Computed values

ferroelectric Pca2_1 Hf$_{0.5}$Zr$_{0.5}$O$_2$(001) film sandwiched between Ti-terminated TiN(111) electrodes under short-circuit conditions, 8 cation planes thick, ordered alloy, rock-salt TiN strained to fit the film, abrupt single-domain model, polarization counted from cubic fluorite, with Al in place of the metal of the electrode's first plane at its top interface, polarized toward the top interface
functional: PBEsol on r²SCAN+rVV10 geometries
remark: not checked against measurements; the film became distorted at an interface
internal electric field along the film normal (positive along the polarization): -3.4 MV/cm